According to PBEsol on r2SCAN geometries, one impact of a neutral 25 eV Ne atom on Si(100)-(2×1), with one F on each dimer atom (incident along the normal, aimed at a point 0.1 Å from the highest Si atom, on a line that passes 0.59 Å from F 1.5 Å above the top and 0.10 Å from Si at the top, slab at 0 K, at the moment of the greatest force on the projectile) (remark: not checked against measurements; one trajectory, not a mean) has a potential energy (relative to the slab at rest and the projectile far away) of 10.01 eV.
According to r2SCAN+rVV10 on r2SCAN geometries, one impact of a neutral 25 eV Br atom on bare (1̄11)-oriented monoclinic HfO₂ surface (incident along the normal, on a line that passes 0.80 Å from O 1.2 Å below the top and 1.59 Å from Hf 1.2 Å below the top, slab at 0 K, at the moment of the greatest force on the projectile) (remark: not checked against measurements; one trajectory, not a mean) has a potential energy (relative to the slab at rest and the projectile far away) of 10.62 eV.
At the RPBE on r2SCAN geometries level, one impact of a neutral 50 eV Ar atom on β-Si3N4(0001) with 6.0 OH and 6.0 NH per nm² (incident along the normal, aimed at a point 0.1 Å from the highest Si atom, on a line that passes 0.96 Å from O 1.2 Å above the top and 1.84 Å from H 1.1 Å above the top, slab at 0 K, at the moment of the greatest force on the projectile) (remark: not checked against measurements; one trajectory, not a mean) shows a potential energy (relative to the slab at rest and the projectile far away) of 22.36 eV.
According to PBEsol on r2SCAN geometries, one impact of a neutral 25 eV H atom on pristine MgO(100) (incident along the normal, aimed at a point 0.1 Å from the highest Mg atom, on a line that passes 0.10 Å from Mg at the top and 0.09 Å from O 2.1 Å below the top, slab at 0 K, at the moment of the greatest force on the projectile) (remark: not checked against measurements; the pseudopotentials make the closest collision's repulsion too high; one trajectory, not a mean) has a potential energy (relative to the slab at rest and the projectile far away) of 23.29 eV.
According to r2SCAN+rVV10 on r2SCAN geometries, one impact of a neutral 25 eV Kr atom on (2×1)-reconstructed Si₀.₅Ge₀.₅(100) surface with every dimer atom capped by a single Cl (incident along the normal, on a line that passes 0.53 Å from Cl 2.0 Å above the top and 1.22 Å from Ge at the top, slab at 0 K, at the moment of the greatest force on the projectile) (remark: not checked against measurements; one trajectory, not a mean) has a potential energy (relative to the slab at rest and the projectile far away) of 9.13 eV.
According to r2SCAN meta-GGA, one impact of a neutral 50 eV Ar atom on bare a-Al₂O₃ surface (incident along the normal, aimed at a point 0.1 Å from the highest Al atom, on a line that passes 0.10 Å from Al 0.5 Å below the top and 1.69 Å from O at the top, slab at 0 K, at the moment of the greatest force on the projectile) (remark: not checked against measurements; one trajectory, not a mean; a learned potential made the glass) has a potential energy (relative to the slab at rest and the projectile far away) of 24.39 eV.
At the PBEsol on r2SCAN geometries level, one impact of a neutral 25 eV Ar atom on α-cristobalite SiO2(101) with 4.9 single silanols per nm², after adding 2.5 HCl per nm² (incident along the normal, aimed at a point 0.1 Å from the highest Si atom, on a line that passes 1.16 Å from H 0.5 Å above the top and 0.81 Å from O 0.1 Å below the top, slab at 0 K, at the moment of the greatest force on the projectile) (remark: not checked against measurements; one trajectory, not a mean) shows a potential energy (relative to the slab at rest and the projectile far away) of 6.70 eV.
According to r2SCAN meta-GGA, one impact of a neutral 25 eV He atom on bare W(100) (incident along the normal, on a line that passes 1.16 Å from W at the top and 1.63 Å from W at the top, slab at 0 K, at the moment of the greatest force on the projectile) (remark: not checked against measurements; one trajectory, not a mean) has a potential energy (relative to the slab at rest and the projectile far away) of 22.20 eV.
At the r2SCAN+rVV10 on r2SCAN geometries level, one impact of a neutral 25 eV Cl atom on bare amorphous InGaZnO4 (incident along the normal, on a line that passes 0.86 Å from O 2.0 Å below the top and 1.02 Å from Zn 2.0 Å below the top, slab at 0 K, at the moment of the greatest force on the projectile) (remark: not checked against measurements; one trajectory, not a mean; a learned potential made the glass) shows a potential energy (relative to the slab at rest and the projectile far away) of 12.03 eV.